| Compound | Case | Theory | Remark | Zn Bader charge (ground state) [e] |
|---|---|---|---|---|
| hydroxyl-covered wurtzite-type ZnO(0001) bearing 5.6 bridge-bonded OH groups per square nanometer | surface Zn atom (bonded to 3 O, and to N of the adsorbate; 1.1 Å below the adsorbate-free surface's top heavy atom) beside the adsorbed product of the step O-H* + In(NMe2)3 → O-In(NMe2)2* + HNMe2, coverage 0.92 per nm² | r²SCAN on r²SCAN+rVV10 geometries | the slab has an unscreened polarization field; the product may have lower forms | 1.24 |